Calculated properties

Formula	System	Functional	Nearest surface Ir distance from adsorbate C [angstrom]	Longest C-H bond length in the adsorbate [angstrom]
CH3* on CO-precovered Ir(211), 9.1 CO nm⁻²	surface cell area 1.09 nm²	rev-vdW-DF2	2.13	1.10